Within rev-vdW-DF2, the reaction CoCp(CO)2* → Co(CO)2* + (Cp)* on Si-terminated CoSi2(111) precovered with 3.4 (Cp) per nm² (periodic surface cell of 1.49 square nanometres) (remark: the barrier may be far too high, as the path may not begin at the reactant's lowest pose; the layer rearranges into a higher form than its reference, and a lower one may exist; the search may have missed a lower arrangement of the layer; DFT didn't follow the whole path) is found to have a length of the breaking Co-C bond in the transition state of 2.08 Å, a magnitude of the imaginary vibrational wavenumber at the saddle point, slab kept rigid of 86 1/cm, a net Bader charge on the adsorbate in the activated complex of -0.56 e and a zero-point energy correction to the forward activation energy of -0.10 eV.